Calculated properties

Crystal & Symmetry & Case & experiment & Theory & Work function [eV] \\
\hline
tetragonal Fe3CoAl4 (104) surface & P4/mmm & - & - & DFT (r2SCAN) & 4.59 \\
monoclinic Zr4V3CrAs4 (20-1) surface & P21/m & - & - & DFT (r2SCAN) & 3.61 \\
SrPt3Se4 & Pm-3n & (211) surface & - & r2SCAN+rVV10 & 4.84 \\
cubic RbAgF3 (310) surface & Pm-3m & - & - & DFT (r2SCAN) & 5.66 \\
tetragonal CoGa2 (100) surface & P4/mmm & - & - & DFT (r2SCAN) & 4.37 \\
orthorhombic TaCuSi (101) surface & Pnma & - & - & DFT (r2SCAN) & 4.88 \\
rhombohedral Mn2Co4Si (10-11) surface & R-3m & - & - & DFT (r2SCAN) & 3.89 \\
CsCl-type CoAl (111) surface & - & - & - & DFT (r2SCAN) & 4.43 \\
ZrNbFe4Sn2 & P4/mmm & (103) surface & - & r2SCAN+rVV10 & 4.01 \\
trigonal Co2NiZnGa2 (10-12) surface & P-3m1 & - & - & DFT (r2SCAN) & 4.69 \\
tetragonal Ta5Ni2C5 (110) surface & I4/mmm & no spin & - & DFT (r2SCAN) & 3.87 \\
tetragonal FeAl3 (211) surface & P4/mmm & - & - & DFT (r2SCAN) & 4.18 \\
orthorhombic BaMgSb2 (310) surface & Pnma & - & - & r2SCAN+rVV10 & 3.93 \\
CaF2-type NiSi2 (111) surface & - & no spin & NiSi2 (Fm-3m): work function = 5.03 eV & DFT (r2SCAN) & 4.66 \\
trigonal VRu3Ge2 (10-13) surface & P-3m1 & - & - & DFT (r2SCAN) & 4.62 \\
cubic Co2FeSi (211) surface & Fm-3m & - & - & DFT (r2SCAN) & 4.31 \\